DFT results

a shorted capacitor of wurtzite Al0.67Sc0.33N (0001) between Pt(111) electrodes, 8 cation planes thick, ordered alloy with zigzag chains of the rarer cation, fcc Pt strained to fit the film, abrupt single-domain model, polarized from bottom to top, with one added H atom in the layer of cation plane 6 from the bottom, one per 55 Å², neutral cell
functional: r²SCAN+rVV10
remark: not checked against measurements
defect formation energy of the additional H, from H2 at 0 K, without corrections: 0.40 eV
electrons transferred from defect to bottom-electrode atoms (Bader): 0.10
net electrons gained by the top electrode's host atoms from the defect (QTAIM): 0.28
Bader charge of the added H: 0.35 e